crystal & symmetry & case & theory & remark & defect formation enthalpy ΔH$_f$ [eV] \\
\hline
orthorhombic Hf$_2$O$_8$SnZr & Fmm2 & V$_{O}^{0}$ (3-fold site), 24-atom cell, from the pure elements & DFT (LDA) & doubtful: it includes the strain energy of another functional's geometry & 3.96 \\